Simulation summary

An Al atom (in C2H5Al; bonded to 2 C, and to 3 Ta of the surface) of reacted AlMe2Cl (split into C2H5Al (on Ta), H (on Ta) and Cl (on Ta)) on bare Ta(110) (coverage 0.81 per nm²) was studied in r2SCAN+rVV10 (remark: other products may be lower), where its shortest Al-C bond distance equals 1.95 Å, its d_max(Al–C) equals 2.21 Å, its closest Al–Ta contact distance to the surface equals 2.70 Å, its maximum Al–Ta bond distance to the substrate equals 3.04 Å and its perpendicular height above the outermost heavy atom of the adsorbate-free substrate equals 2.2 Å.